Computed values

With HISS, we obtain for a Zn substitutional on Al in AlPt$_{5}$Mg$_{4}$ [P4/mmm, tetragonal] (substitution level 1/4) a density of states within about 0.4 eV of the Fermi energy of 0.190 states/eV per atom. With r²SCAN, we obtain for a neutral Fe vacancy (site 1 of 5) in CoFe$_{7}$ [Pmmm, orthorhombic] (32-atom host supercell) a density of states within about 0.4 eV of the Fermi energy of 0.560 states/eV per atom, a spin polarisation near the Fermi level of -53.05 % and a maximum spin magnetic moment on a single atom of 2.968 μ_B. Calculations on a neutral La interstitial in Pd$_{7}$La [Fm$\bar{3}$m, cubic] (32-atom host supercell) with optB88-vdW yield a density of states within about 0.4 eV of the Fermi energy of 0.643 states/eV per atom. With r²SCAN, we obtain for NiMg$_{2}$S$_{3}$O [Amm2, orthorhombic] a density of states within about 0.4 eV of the Fermi energy of 0.232 states/eV per atom and a formation energy referenced to the Cmmm phases of Mg$_{2}$NiO$_{4}$ and Mg$_{2}$NiS$_{4}$ of 102.5 meV atom⁻¹. Calculations on CuBeS$_{2}$ [P$\bar{4}$m2, tetragonal] with HSE yield a density of states within about 0.4 eV of the Fermi energy of 0.370 states/eV per atom. With GGA-PBEsol, we obtain for an O substitutional on N (site 1 of 2) in Hf$_{4}$SiN$_{3}$ [P6$_{3}$/mmc, hexagonal] (substitution level 1/18) (remark: doubtful: the k-mesh, or the interpolation on it, may be too coarse) a density of states within about 0.4 eV of the Fermi energy of 0.375 states/eV per atom. Calculations on Cu substituting for Ni in SrPtNiGa2 [Cmme] (1 in 6) with GGA-PBEsol yield a density of states within about 0.4 eV of the Fermi energy of 0.513 states/eV per atom. With r²SCAN+SOC, we obtain for a Te substitutional on Se (site 3 of 3) in ordered NbWS$_{2.5}$Se$_{1.5}$ [P1, triclinic] (substitution level 1/6) a density of states within about 0.4 eV of the Fermi energy of 0.371 states/eV per atom. With r²SCAN, we obtain for InAg$_{2}$La$_{5}$ [I4/mcm, tetragonal] a density of states within about 0.4 eV of the Fermi energy of 1.217 states/eV per atom. Calculations on a neutral Si vacancy in Pd$_{2}$YbSi$_{2}$ [I4/mmm, tetragonal] (25-atom host supercell) with GGA-PBEsol yield a density of states within about 0.4 eV of the Fermi energy of 0.510 states/eV per atom. Calculations on Ti substituting for Y (17-fold site) in YSi3 [I4/mmm] (1 in 8) with HSEsol yield a density of states within about 0.4 eV of the Fermi energy of 0.330 states/eV per atom. Calculations on Fe substituting for Cu in YZrCu4Si4 [P4/mmm] (25% Fe) with vdW-DF-cx yield a density of states within about 0.4 eV of the Fermi energy of 0.423 states/eV per atom, a spin polarisation near the Fermi level of -3.86 %, a total magnetization of the cell of 1.036 μ_B and a maximum spin magnetic moment on a single atom of 1.007 μ_B.